Calculated properties

Compound; Symmetry; System; Method; Remark; Result
hexagonal WSe2 (0001)/cubic PbSe (111) heterointerface; -; -; r²SCAN+rVV10 with HSE06 band edges; this method missed its lab check; conduction band step from PbSe to WSe2 0.24 eV
Sr2AgAuP2; P-6m2; 197Au Mössbauer resonance; r2SCAN; -; "quadrupolar splitting for Au 5.60 mm/s; principal EFG component V_zz at the Au site 52.8 ×10²¹ V/m²; quadrupole asymmetry parameter for gold 0.00"
ferric arsenate; Imma; -; r²SCAN + SOC; -; "magnetic anisotropy constant K 0.033 MJ/m³; E_MAE 0.016 meV per magnetic atom"
LaPd2Au3; P6/mmm; -; r2SCAN; -; "principal EFG component V_zz at the Au site -23.4 ×10²¹ V/m²; quadrupole asymmetry parameter for gold 0.94; Au quadrupolar coupling constant C_Q (absolute value) 309 MHz; highest Au NQR frequency 176 MHz"
Pd5Cu5Au2; C2/m; -; r2SCAN; -; "principal EFG component V_zz at the Au site -6.90 ×10²¹ V/m²; quadrupole asymmetry parameter for gold 0.91; Au quadrupolar coupling constant C_Q (absolute value) 91.3 MHz; highest Au NQR frequency 51.6 MHz"
MnTiS3; R-3; -; r²SCAN + SOC; -; "magnetic anisotropy constant K 0.0024 MJ/m³; E_MAE 0.0014 meV per magnetic atom"
AuNbSe2; P6_3/mmc; 197Au Mössbauer resonance; r2SCAN; -; "quadrupolar splitting for Au -3.75 mm/s; principal EFG component V_zz at the Au site -35.3 ×10²¹ V/m²; quadrupole asymmetry parameter for gold 0.00"
Ti3Rh4Au; R-3m; -; r2SCAN; -; "principal EFG component V_zz at the Au site 0.59 ×10²¹ V/m²; quadrupole asymmetry parameter for gold 0.00; Au quadrupolar coupling constant C_Q (absolute value) 7.75 MHz; highest Au NQR frequency 3.88 MHz"
Zr4Mn3Rh; Pmmm; -; r2SCAN; -; "magnetic Curie temperature 816 K; mean-field critical temperature 1190 K; asymptotic Curie temperature 1170 K"
Ir2In2Ga; Immm; -; r2SCAN; -; "principal EFG component V_zz at the Ir site -22.0 ×10²¹ V/m²; quadrupole asymmetry parameter for iridium 0.36; Ir quadrupolar coupling constant C_Q (absolute value) 433 MHz; highest Ir NQR frequency 221 MHz"
bodieite (Bi2(SO4)(TeO3)2); -; C_O, at (0.2, 0.39, 0.01), Wyckoff 8f; r²SCAN with HSE06 band edges; further charges may be stable; "zero-phonon line for hole capture in charge state -2 2.48 eV; lattice relaxation energy for hole capture by the -2 charge state 1.08 eV; ⟨ħω⟩ (h⁺ capture, initial q = -2) 34 meV; lower bound on the HR factor for hole capture at charge -2 31.6; classical barrier height E_b for nonradiative h⁺ capture at q = -2 0.45 eV; peak emission energy E_em for hole capture at charge -2 (if radiative) 1.40 eV"
tetragonal Sr2Nb5O9 (001)/cubic SiC2N4 (100) interface; -; -; r²SCAN+rVV10; this method failed a lab check: work of separation; work of interfacial separation 0.54 J/m2
La2Pt3AuAl4; P-4m2; 197Au Mössbauer resonance; r2SCAN; -; "quadrupolar splitting for Au 0.21 mm/s; principal EFG component V_zz at the Au site 1.93 ×10²¹ V/m²; quadrupole asymmetry parameter for gold 0.00"
VRh2Pt; P4/mmm; -; r2SCAN; -; "principal EFG component V_zz at the Pt site -4.64 ×10²¹ V/m²; quadrupole asymmetry parameter for platinum 0.00"
CaBi(BO3)2; R-3; -; r2SCAN; -; hole effective mass m_h* in the (001) plane 5.0 m_0
CuZnIrO4; Imma; -; r2SCAN; -; electronic density of states N(E_F) with SO coupling 0.09 per eV per atom